Mn4Co2PdNi (Amm2) by PET-OMat-S (machine-learned potential) -> E_f -0.05 eV per atom
TaCoNi₂ (No. 38) by TM -> volume 11.8 A^3/atom